Simulation summary

crystal & system & method & remark & oxygen K-edge photoabsorption cross section at peak 1 of 3 [Mb] & peak absorption cross section at the oxygen K edge (2nd peak out of 3) [Mb] & O K-edge absorption cross section at the 3rd of 3 peaks [Mb] \\
\hline
a-InGaZnO$_4$ (low density, 5.24 g/cc) & O atom (neighbours Ga at 1.89 Å (which has 4 O), In at 2.12 Å (3 O), In at 2.15 Å (5 O); 3.39 Å from the defect) at an O vacancy (charge 0; the missing O was bonded to 2 In and 2 Zn; nearest metals In at 1.5 Å, Zn at 2.3 Å, In at 2.3 Å, Zn at 3.3 Å and Ga at 3.4 Å), 1 eV broadening applied, energy calibrant: measured ZnO peak & LAK with a full core hole on r2SCAN geometries & not checked against measurements; a learned potential made the glass & 0.78 & 0.97 & 0.44 \\